{"formula": "orthorhombic CrOBr", "sg": "Pmmn, No. 59", "xc": "r²SCAN+U+rVV10", "O quadrupolar coupling magnitude [MHz]": 1.46, "maximum oxygen nuclear quadrupole resonance (NQR) frequency [MHz]": 0.432, "principal EFG component V_zz at the Br site [×10²¹ V/m²]": -23.7, "η_Q(Br)": 0.19, "Br quadrupolar coupling magnitude [MHz]": 177, "maximum bromine nuclear quadrupole resonance (NQR) frequency [MHz]": 89.1}
{"formula": "monoclinic Ti-Ni-Pd compound TiNiPd", "sg": "C2/m, No. 12", "xc": "r²SCAN", "Ni quadrupolar coupling magnitude [MHz]": 22.6, "maximum nickel nuclear quadrupole resonance (NQR) frequency [MHz]": 11.9, "principal EFG component V_zz at the Pd site [×10²¹ V/m²]": -5.10, "η_Q(Pd)": 0.64, "Pd quadrupolar coupling magnitude [MHz]": 81.4, "maximum palladium nuclear quadrupole resonance (NQR) frequency [MHz]": 22.9}